Simulation summary

[DFT (r2SCAN)] orthorhombic Cu2HgGeTe2S2 (Pmn21): formation energy referenced to the Pmn21 phases of Cu2HgGeS4 and Cu2HgGeTe4 = 35.98 meV/atom
[SG4] triclinic Cu4Hg2Ge2Te7S (P1) (remark: doubtful: it includes the strain energy of another functional's geometry): formation energy referenced to the Pmn21 phases of Cu2HgGeS4 and Cu2HgGeTe4 = 10.67 meV/atom